First-principles data

EAM (force field) predicts that PtNi4Cu4(110) surface (I4/mmm) (10.7 Å slab) has a surface energy of 1.63 J m⁻².
r2SCAN predicts that Ta2RuNiSi2 (R3m) has a theoretical minimum direct band gap of 0.897 eV.
HSE06 gives a (110)-oriented slab of Co2PtNi2 (~7 Å thick, indexed on the ordered crystal's axes, outermost Pt replaced by Mn) (remark: doubtful: the cells may be in different spin or electronic states, so their differences needn't come from the stated change) a net spin moment of 1.64 Bohr magnetons per atom.
r2SCAN gives a substitutional H impurity at the O site (site 2 of 2) in Ag3Cd2BiO6 (C2/m) (1/18 substitution) (remark: doubtful: the average over energy may be far from the value at the Fermi level itself, and can even change the other way) a density of states within about 0.4 eV of the Fermi energy of 0.092 states/eV per atom.